HfV$_{2}$C$_{2}$ (Imm2, No. 44) by DFT (r2SCAN) → cell volume per atom 11.8 A^3/atom